First-principles data

Compound, Space group, Method, Result
Fe₅PtRh₂, I4/mmm, r2SCAN with spin–orbit coupling, magnetocrystalline anisotropy constant -1.64 MJ/m³; MCA energy -0.22 meV per magnetic atom
TiCrPd6, P4/mmm, r2SCAN with spin–orbit coupling, magnetocrystalline anisotropy constant 0.069 MJ/m³; MCA energy 0.051 meV per magnetic atom
FeNi₂, C2/m, r2SCAN with spin–orbit coupling, magnetocrystalline anisotropy constant 0.25 MJ/m³; MCA energy 0.017 meV per magnetic atom; anisotropy field 0.40 T; dimensionless magnetic hardness (κ) 0.36; theoretical (BH)_max 366 kJ/m³
CoPd₅Se, P4/mmm, r2SCAN with spin–orbit coupling, magnetocrystalline anisotropy constant 0.073 MJ/m³; MCA energy 0.050 meV per magnetic atom
BaCrNiS₃, Cmcm, r2SCAN with spin–orbit coupling, magnetocrystalline anisotropy constant 0.20 MJ/m³; MCA energy 0.075 meV per magnetic atom
Mn2Si(P2O7)2, C2/c, r2SCAN with spin–orbit coupling, magnetocrystalline anisotropy constant 0.0030 MJ/m³; MCA energy 0.0025 meV per magnetic atom
AsFeHLiO₅, P-1, r2SCAN with spin–orbit coupling, magnetocrystalline anisotropy constant 0.11 MJ/m³; MCA energy 0.067 meV per magnetic atom
ZnCr2O4, Fd-3m, r2SCAN with spin–orbit coupling, magnetocrystalline anisotropy constant 0.086 MJ/m³; MCA energy 0.019 meV per magnetic atom
Al₃Fe₄Mo, P4/mmm, r2SCAN with spin–orbit coupling, magnetocrystalline anisotropy constant 0.081 MJ/m³; MCA energy 0.013 meV per magnetic atom
FeIr2Cu, C2/m, r2SCAN with spin–orbit coupling, magnetocrystalline anisotropy constant 2.07 MJ/m³; MCA energy 0.69 meV per magnetic atom
HfNbV, Imma, r2SCAN with spin–orbit coupling, magnetocrystalline anisotropy constant 1.79 MJ/m³; MCA energy 0.61 meV per magnetic atom
Co₂Ni₅, C2/c, r2SCAN with spin–orbit coupling, magnetocrystalline anisotropy constant 0.22 MJ/m³; MCA energy 0.014 meV per magnetic atom; anisotropy field 0.47 T; dimensionless magnetic hardness (κ) 0.45; theoretical (BH)_max 260 kJ/m³